Simulation summary

Calculations on Ta2N2PBr (space group No. 7) with rev-vdW-DF2 yield a DOS within ~0.4 eV of EF of 0.385 states/eV per atom.
Calculations on YSc3InN5 (space group Cm) with PET-OMat-S+D3(BJ) (machine-learned potential) yield a bulk elastic modulus of 184 GPa.
With GGA-PBEsol, we obtain for fluorite-type CoSi2 (-1.5% (111) biaxial strain, out-of-plane dimension fixed) (remark: without LO-TO splitting) an ω_max(Γ) of 368 cm⁻¹.
With LAK, we obtain for Sr2Ni2O5 (strontium nickel oxide) (space group No. 123) (remark: doubtful: it includes the strain energy of another functional's geometry) an enthalpy of formation of -2.04 eV atom⁻¹.